O8TiZr3 in I-42m, #121 was studied in GGA-PBEsol, where its lowest optical-branch frequency at the BZ center (negative for an imaginary mode) equals 98.09 cm⁻¹.

CaF6KSc in P-6, #174 was studied in r²SCAN, where its lowest optical-branch frequency at the BZ center (negative for an imaginary mode) equals 81.81 cm⁻¹, its ε_∞ (isotropic average) equals 2.460, its zero-frequency electronic refractive index (directional average) equals 1.569 and its double refraction (n_e − n_o) equals 0.034.

Within GGA-PBEsol, IrRuSi2Sr in I-4m2, #119 is found to have a lowest optical-branch frequency at the BZ center (negative for an imaginary mode) of 133.9 cm⁻¹, a ρ_ab (phonon-limited, 300 K) of 24.24 micro-ohm cm, a phonon resistivity ρ_ph parallel to c at room temperature of 13.14 micro-ohm cm, an electron-phonon mass enhancement parameter λ of 0.273 and an electronic mean free path at room temperature of 8.910 nm.

Within GGA-PBEsol, AgBC4N4 in P-43m, #215 (+1.5% strain applied along the [111] axis) is found to have a lowest optical-branch frequency at the BZ center (negative for an imaginary mode) of 54.26 cm⁻¹, an ε_∞ (isotropic average) of 2.628, a zero-frequency electronic refractive index (directional average) of 1.621 and a double refraction (n_e − n_o) of 0.013.